Simulation summary

[DD-RSH-CAM] diamond-cubic Ge, substitutional Ta dopant (TaGe): distance from the Ta atom to its nearest neighbour, Ge (charge 0) = 2.51 Å, displacement of the Ta atom from the lattice site (charge 0) = 0.19 Å